With rVV10, we obtain for Sb at the Se position (Sb<sub>Se</sub>) (site 1 of 4) in MoS<sub>2</sub>Se<sub>2</sub>Ta (space group P3m1) (site fraction 1/12) a density of states within about 0.4 eV of the Fermi level of 0.545 states/eV per atom.

Calculations on IrLa<sub>6</sub>P<sub>2</sub>Se<sub>3</sub> (space group P-1) with r²SCAN+SOC yield a density of states within about 0.4 eV of the Fermi level of 0.521 states/eV per atom.

Calculations on a neutral N vacancy (next to 2 Hf, 1 Ti and 3 Zr) in HfZr4TiN6 (space group Pm) (24-atom cell) with GGA-PBEsol yield a density of states within about 0.4 eV of the Fermi level of 0.354 states/eV per atom.

Calculations on In<sub>11</sub>Ti<sub>5</sub> (space group P4mm) with DFT-LDA yield a density of states within about 0.4 eV of the Fermi level of 0.599 states/eV per atom.

With r2SCAN meta-GGA, we obtain for a neutral Pd-on-Ag antisite in PdAu9Ag2 (space group P4/mmm) (24-atom cell) a density of states within about 0.4 eV of the Fermi level of 0.293 states/eV per atom.

With DFT-LDA, we obtain for Pb at the Ga position (Pb<sub>Ga</sub>) (8-fold site) in Ga<sub>4</sub>Zr<sub>5</sub> (space group P6<sub>3</sub>/mcm) (site fraction 1/16) a density of states within about 0.4 eV of the Fermi level of 0.951 states/eV per atom.

Calculations on In at the Au position (In<sub>Au</sub>) in AuMg<sub>3</sub> (space group P6<sub>3</sub>cm) (site fraction 1/6) with TM yield a density of states within about 0.4 eV of the Fermi level of 0.291 states/eV per atom.

Calculations on a neutral vacant Pt site (Va<sub>Pt</sub>) in Co<sub>4</sub>PtTi (space group F-43m) (24-site supercell) with r²SCAN+rVV10 (remark: doubtful) yield a density of states within about 0.4 eV of the Fermi level of 0.902 states/eV per atom, a spin polarisation near the Fermi level of -55.99 %, a net spin moment of the cell of 23.99 μB and a largest spin moment on one atom of 1.848 μB.

Calculations on a neutral vacant Ti site (Va<sub>Ti</sub>) (site 2 of 2) in IrO<sub>5</sub>Ti<sub>2</sub> (space group C2/m) (48-site supercell) with BEEF-vdW yield a density of states within about 0.4 eV of the Fermi level of 0.373 states/eV per atom, a spin polarisation near the Fermi level of 35.71 %, a net spin moment of the cell of 1.998 μB and a largest spin moment on one atom of 0.415 μB.

Calculations on neutral Ni on the Al site (Ni<sub>Al</sub>) (next to 6 Ni) in Al<sub>2</sub>Hf<sub>2</sub>Ni<sub>3</sub>Pd (space group P3m1) (32-site supercell) with mBEEF yield a density of states within about 0.4 eV of the Fermi level of 0.561 states/eV per atom.

Calculations on a neutral vacant vanadium site (Va<sub>V</sub>) (14-fold site) in V<sub>8</sub>W<sub>5</sub> (space group R-3m) (52-site supercell) with GGA-PBEsol yield a density of states within about 0.4 eV of the Fermi level of 0.911 states/eV per atom.

With GGA-PBEsol, we obtain for AuNNiSr<sub>2</sub> (space group P4/mmm) a density of states within about 0.4 eV of the Fermi level of 0.484 states/eV per atom.

Calculations on La<sub>4</sub>RuZn<sub>3</sub> (space group Fmmm) with GGA-PBEsol yield a density of states within about 0.4 eV of the Fermi level of 0.791 states/eV per atom.

Calculations on Sn substituting for Sb in Sc3Sb2Te (space group C2/m) (1 in 10) with MS1 yield a density of states within about 0.4 eV of the Fermi level of 0.339 states/eV per atom.

Calculations on Al at the Ge position (Al<sub>Ge</sub>) (next to 1 Si and 3 Sn) in Ge<sub>2</sub>Si<sub>5</sub>Sn<sub>7</sub> (space group R3m) (site fraction 1/6) with HSE06 hybrid DFT yield a density of states within about 0.4 eV of the Fermi level of 0.086 states/eV per atom.

With HSE06 hybrid DFT, we obtain for Cu at the Ni position (Cu<sub>Ni</sub>) in InNiSn (space group F-43m) (site fraction 1/8) a density of states within about 0.4 eV of the Fermi level of 0.294 states/eV per atom.